Computed values

sapphire (aluminum(III) oxide), nickel interstitial, N↑ − N↓ equivalent to 1 μB at q = +3 and 2 μB at q = +2 | DD-r2SCAN | triple donor level (3+/2+) above Ev: 1.07 eV | triple donor level (3+/2+) below Ec: 9.08 eV
rhombohedral barium metatitanate, vanadium dopant on a titanium site | G₀W₀@r2SCAN + r2SCAN relaxation energies (remark: less sure for a partly filled d or f shell; the host's gap is unsure; not converged with the cell's size; not checked against measurements) | donor level (+/0) above Ev: 2.45 eV
MgZn3Se4 [P-43m, cubic], antimony dopant on a zinc site, chemically ordered alloy | DD-RSH-CAM | acceptor level (0/−) above Ev: 2.94 eV | acceptor level (0/−) below Ec: 0.43 eV
sphalerite-type cadmium(II) telluride, zirconium dopant on a cadmium site, N↑ − N↓ equivalent to 0 μB at q = +2 and 1 μB at q = +1 | HISS (remark: this method missed its lab check) | double donor level (2+/+) above Ev: 0.83 eV | double donor level (2+/+) below Ec: 1.02 eV
wurtzite aluminium nitride, iron dopant on an aluminum site, N↑ − N↓ equivalent to 5 μB at q = 0 and 4 μB at q = -1 | HISS (remark: this method missed its lab check) | acceptor level (0/−) above Ev: 3.51 eV | acceptor level (0/−) below Ec: 3.11 eV [experiment: AlN (P63mc): defect level above the valence band = 3 eV (polycrystal, for Fe, acceptor, (-/0) transition, photoluminescence excitation spectroscopy)]
InAl3P4 [P-43m, cubic], chlorine interstitial, chemically ordered alloy | HSE06 hybrid DFT (remark: a lower state may be missing; the guest may have taken a host atom's site; a charge may not be stable; the host's gap may be too narrow; this method missed its lab check) | transition level (3+/+) above Ev: 0.02 eV | transition level (3+/+) below Ec: 2.38 eV
diamond (carbon), substitutional niobium impurity, N↑ − N↓ equivalent to 1 μB at q = 0 and 2 μB at q = -1 | HSE06 hybrid DFT | acceptor level (0/−) above Ev: 3.68 eV | acceptor level (0/−) below Ec: 1.61 eV
MgZnSe2 [P-4m2, tetragonal], chromium dopant on a magnesium site, chemically ordered alloy | r2SCAN+rVV10 with HSE06 band edges (remark: less sure for a partly filled d or f shell; a charge may not be stable; the host's gap may be too narrow; this method missed its lab check) | double donor level (2+/+) above Ev: 0.29 eV | double donor level (2+/+) below Ec: 2.65 eV
an extra Pd atom in hydrogenated amorphous silicon carbonitride (SiCN:H) with 39% H, mean over cells' lowest sites | HSE06 on r2SCAN geometries (remark: not checked against measurements; the glass is a bond-switching model) | transition level (2+/0) above Ev: 0.89 eV | acceptor level (0/−) above Ev: 3.84 eV
Ga3AlP4 [P-43m], Pt on Al's site, an ordered alloy | r2SCAN with HSE06 band edges (remark: spin-orbit coupling matters here, and is left out; less sure for a partly filled d or f shell; a lower state may be missing) | double acceptor level (−/2−) above Ev: 1.66 eV | double acceptor level (−/2−) below Ec: 0.63 eV
Al8SbAs7 [F-43m, cubic], oxygen dopant on an arsenic site, ordered-alloy host, Wyckoff position 24g, coordinated by 4 Al atoms (mean bond length 2.47 Å) | DD-RSH-CAM (remark: this method missed its lab check) | transition level (+/−) above Ev: 1.05 eV | transition level (+/−) below Ec: 0.74 eV
an extra Ir atom in amorphous SiOₓ with x = 1.5, mean over cells' lowest sites | r2SCAN+rVV10 on r2SCAN geometries (remark: not checked against measurements; the glass is a bond-switching model; inside a band) | triple donor level (3+/2+) above Ev: -1.01 eV | double donor level (2+/+) above Ev: -0.75 eV
cubic indium monophosphide [F-43m, cubic], rhodium dopant on an indium site, N↑ − N↓ equivalent to 1 μB at q = +1 and 2 μB at q = 0 | r2SCAN meta-GGA (remark: the spin is unsure; this method missed its lab check) | donor level (+/0) above Ev: 0.42 eV | donor level (+/0) below Ec: 0.61 eV
c-elemental silicon, pair made of a substitutional gallium impurity and the iron interstitial, N↑ − N↓ equivalent to 4 μB at q = +1 and 3 μB at q = 0 | HISS (remark: this method missed its lab check) | donor level (+/0) above Ev: 0.35 eV | donor level (+/0) below Ec: 1.08 eV
free-standing 2H-MoSe2 monolayer with an adsorbed Zr atom | rev-vdW-DF2 (remark: such values missed their lab check) | double donor level (2+/+) above Ev: -0.11 eV | double donor level (2+/+) below Ec: 1.60 eV | ε(+2/+1) − E_vac: -5.64 eV
monoclinic zirconium(IV) oxide, pair made of a fluorine dopant on an oxygen site and a niobium dopant on a zirconium site, lowest-energy configuration for each charge state | DD-r2SCAN (remark: the pair may not be bound; its two charges lie on unlike sites or axes; not checked against measurements) | double donor level (2+/+) above Ev: 3.83 eV | shift per unit pressure of the (+2/+1) defect level measured from the valence band edge, ET − EV: 16 meV/GPa | d[EC − ε(+2/+1)]/dP: -14 meV/GPa